{"compound": "CsPdO6I", "space_group": "P312", "method": "HSE06", "mean electron effective mass [electron masses]": 1.87}
{"compound": "Cu₃YP₂", "space_group": "P3̄m1", "method": "LDA", "density of states within about 0.4 eV of the Fermi level [states/eV per atom]": 0.108}
{"compound": "Ga₃AlMg₂O₈", "space_group": "Cm", "method": "r²SCAN", "mean distance from Al to its 4 nearest neighbours [Å]": 1.909, "mean distance from Ga to its 4 nearest neighbours [Å]": 1.941}
{"compound": "Ti₄O₅", "space_group": "I4/m", "system": "In substituting for Ti, site fraction 1/16", "method": "r²SCAN", "lattice constant a [Å]": 6.686, "lattice constant c [Å]": 4.134, "mean distance from the doped site to its 6 nearest neighbours [Å]": 2.130, "change in volume per atom [%]": 2.531}
{"compound": "Al₈Fe₄U", "space_group": "C2/m", "system": "neutral interstitial H atom, 26 atoms/cell", "method": "GGA-PBEsol", "largest shift of a host atom [Å]": 0.083}
{"compound": "Cu3Nb2O8", "space_group": "P-1", "system": "Cl substituting for O (site 3 of 4), 6.25% Cl", "method": "r²SCAN", "remark": "not the ground state", "lattice constant a [Å]": 5.315, "lattice constant b [Å]": 5.564, "lattice constant c [Å]": 6.124, "mean distance from the doped site to its 3 nearest neighbours [Å]": 2.343, "change in volume per atom [%]": 4.976}
{"compound": "Ag₂SiTe₃", "space_group": "Imm2", "system": "(010) surface plane, film 6.5 angstroms in thickness", "method": "GGA-PBEsol", "computed band gap [eV]": 0.00}
{"compound": "NiRhTa₆", "space_group": "Pm3̄", "method": "AM05", "density of states within about 0.4 eV of the Fermi level [states/eV per atom]": 0.769}
{"compound": "In₃Ag₂RhLa₃", "space_group": "P6̄2m", "system": "(101̄0) surface plane, film 19.5 angstroms in thickness", "method": "r2SCAN+SOC", "remark": "doubtful: it includes the strain energy of another functional's geometry", "surface energy [J/m²]": 0.86}
{"compound": "NaGeSbO₅", "space_group": "C2/c", "system": "N substituting for O (site 2 of 3), site fraction 1/20", "method": "PBE0", "computed widest gap near the Fermi level [eV]": 3.808, "computed gap between filled and empty levels [eV]": 3.808, "net spin moment of the cell [μB]": 1, "largest spin moment on one atom [μB]": 0.685}
{"compound": "WTa₄C₂N₃", "space_group": "Cm", "system": "neutral N-on-C antisite defect (site 2 of 2), vs. pure elements, 30 atoms/cell", "method": "optPBE-vdW", "remark": "doubtful: it includes the strain energy of another functional's geometry", "formation energy [eV]": -1.81}
{"compound": "BaSrTe2", "space_group": "R-3m", "system": "(11-20) surface, 9.6 Å film", "method": "r²SCAN", "ionization potential [eV]": 4.30}
{"compound": "ScV4Al8", "space_group": "I4/mmm", "system": "neutral Sc-on-V antisite, 26-atom cell, from the pure elements", "method": "GGA-PBEsol", "formation energy [eV]": 0.87}
{"compound": "Cr₅Mn₃W₄Ge₂Si₂", "space_group": "Fmm2", "method": "LDA", "remark": "doubtful: it includes the strain energy of another functional's geometry", "formation energy [eV per atom]": 0.00}
{"compound": "TaSiP", "space_group": "P4/nmm", "system": "(100) surface plane, film 8.5 angstroms in thickness", "method": "r²SCAN", "surface energy [J/m²]": 2.14}
{"compound": "NbTaIn₂O₈", "space_group": "P2", "method": "SevenNet-0 (machine-learned potential)", "bulk modulus [GPa]": 158}
{"compound": "PtCoGe₂", "space_group": "P2₁/m", "system": "Fe substituting for Co, site fraction 1/8", "method": "GGA-PBEsol", "substitution energy [eV]": 0.39}
{"compound": "Mo₂TaSe₃S₃", "space_group": "Cm", "method": "rev-vdW-DF2", "computed band gap [eV]": 0.00}
{"compound": "AgSn5", "space_group": "Fmmm", "system": "neutral Sn vacancy (10-fold site), 24-atom cell, Ag-rich", "method": "BEEF-vdW", "remark": "doubtful: it includes the strain energy of another functional's geometry", "formation energy [eV]": -0.04}
{"compound": "VK₂Br₆", "space_group": "Fm3̄m", "method": "r²SCAN", "net magnetic moment [μB per atom]": 0.11}
{"compound": "Ti₄Si₂CN", "space_group": "P3̄m1", "system": "Ge substituting for Si, site fraction 1/8", "method": "LDA", "density of states within about 0.4 eV of the Fermi level [states/eV per atom]": 0.427}
{"compound": "AgAu", "space_group": "Pmma", "system": "(001) surface plane, film 20.0 angstroms in thickness", "method": "vdW-DF-cx", "work function [eV]": 4.90}
{"compound": "SnCuPd", "space_group": "I4/mmm", "method": "GGA-PBEsol", "elastic constant C33 [GPa]": 165.2, "elastic constant C44 [GPa]": 46.49, "Poisson's ratio (Hill average)": 0.375, "longitudinal speed of sound in a polycrystal [km/s]": 4.300, "transverse speed of sound in a polycrystal [km/s]": 1.923, "elastic Debye temperature [K]": 254.7}
{"compound": "TaLaBa₂O₆", "space_group": "R3̄", "system": "Mg substituting for Ta, site fraction 1/4", "method": "HSE06", "computed widest gap near the Fermi level [eV]": 3.761, "computed gap between filled and empty levels [eV]": 0.167, "net spin moment of the cell [μB]": 3, "largest spin moment on one atom [μB]": 0.472}